G0W0@ωB97X-D3(BJ)//ωB97X-D3(BJ) predicts that gaseous ZnEt2(SMe2) (name: (dimethyl sulfide)diethylzinc) (remark: not checked against measurements) has a binding energy of occupied level 14, counted from the highest, with levels of like energy grouped of 15.2 eV, a binding energy of occupied level 15, counted from the highest, with levels of like energy grouped of 15.5 eV, a binding energy of occupied level 16, counted from the highest, with levels of like energy grouped of 15.6 eV, a binding energy of occupied level 17, counted from the highest, with levels of like energy grouped of 15.6 eV, a binding energy of occupied level 18, counted from the highest, with levels of like energy grouped of 15.8 eV and a binding energy of occupied level 19, counted from the highest, with levels of like energy grouped of 15.9 eV.